{"compound": "one Al atom on free-standing monolayer 1H-MoS2 with one Mo vacancy", "system": "where it lands, in a periodic sheet of 80 atoms", "method": "HSE06+rVV10 on r²SCAN+rVV10 geometries", "highest filled level relative to the vacuum (on the atom's side) [eV]": -6.32, "lowest empty level relative to the vacuum (on the atom's side) [eV]": -5.26}
{"compound": "clean, fully strained Si0.75Ge0.25(001)-2×1, lattice-matched in plane to Si (strain −1.0%)", "system": "reaction AsH3(g) → AsH2* + H* (dissociative adsorption; AsH2 goes to the Si atom and H to the Ge atom) at the two atoms of one dimer (bare Si and bare Ge), 2.36 nm² simulation cell", "method": "transition-state theory on rev-vdW-DF2//r²SCAN+rVV10", "remark": "r2SCAN+rVV10 missed its lab check on barriers; one random arrangement of the alloy", "log10 of the rate of crossing the barrier in s⁻¹ (from the gas at 1 Torr, per free site, 400 °C)": 2.8, "log10 of the rate of crossing the barrier in s⁻¹ (from the gas at 1 Torr, per free site, 600 °C)": 2.8, "log10 of the rate of crossing the barrier in s⁻¹ (from the gas at 1 Torr, per free site, 800 °C)": 2.8, "log10 of the rate of crossing the barrier in s⁻¹ (from the gas at 1 Torr, per free site, 1000 °C)": 2.8, "log10 of the rate constant of crossing the barrier in s⁻¹ (from the adsorbed state, 400 °C)": 7.8, "log10 of the rate constant of crossing the barrier in s⁻¹ (from the adsorbed state, 600 °C)": 8.9}
{"compound": "3C-SiC:As (F-43m, [As] = 1.5×10²¹ cm⁻³, 3.12% of C sites)", "system": "neutral dopants arranged periodically, fixed undoped r2SCAN cell, without spin-orbit interaction", "method": "HSE06 on r²SCAN geometries", "remark": "not checked against measurements", "shift on doping of the lowest level into which the conduction band edge splits [eV]": -0.470, "spectral weight of the lowest level into which the conduction band edge splits [%]": 33, "shift on doping of the second-lowest level into which the conduction band edge splits [eV]": 0.015, "spectral weight of the second-lowest level into which the conduction band edge splits [%]": 66}
{"compound": "clean Ir(111)", "system": "Co atom (bonded to 7 C, and to 2 Ir of the surface) of intact adsorbed CoCp(CO)2, coverage 0.98 × 10¹⁴ cm⁻²", "method": "PBEsol ΔSCF on r²SCAN+rVV10 geometries", "remark": "not checked against measurements; partly dissociated, with a bond stretched by over 18%; at best metastable, as a reacted form is lower; less sure for a transition metal in a compound", "core-level Co 2p3/2 binding-energy shift (relative to Co bonded to 7 C in gaseous CoCp(CO)2, after adding the adsorbate-free surface's work function) [eV]": -1.89}
{"compound": "the gas-phase dissociative electron attachment e⁻ + butyrolactone → C4H5O2 (SMILES O=C1[CH]CCO1) + H⁻", "system": "parent molecule: γ-butyrolactone", "method": "CCSD(T)//ωB97X-D3(BJ)", "remark": "not checked against measurements", "thermochemical threshold energy at 0 K [eV]": 3.33}
{"compound": "hydroxylated α-quartz SiO2(0001) (9.7 geminal silanols/nm²) after adsorption of 4.2 HCl/nm²", "system": "in-plane supercell area: 1.44 nm2", "method": "r²SCAN+rVV10", "mean Bader charge before the modification (surface Si bonded to 1 Cl of the added atoms) [e]": 3.35, "mean Bader charge after the modification (surface Si bonded to 1 Cl of the added atoms) [e]": 3.29, "mean length of the intact back bonds to O before the modification (surface Si bonded to 1 Cl of the added atoms) [Å]": 1.620, "mean length of the intact back bonds to O after the modification (surface Si bonded to 1 Cl of the added atoms) [Å]": 1.609}
{"compound": "anion fragmentation (Sn(NCO)4⁻ → Sn(NCO)3 + NCO⁻, gas phase)", "method": "ωB97M-V//ωB97X-D3(BJ)", "remark": "not checked against measurements", "dissociation energy at 0 K [eV]": 2.63}
{"compound": "gaseous SiCl3(NiPr2)", "system": "name: trichloro(diisopropylamino)silane", "method": "ωB97M-V without VV10//ωB97X-D3(BJ)", "remark": "not checked against measurements", "mean static electronic polarizability [Å³]": 21.3}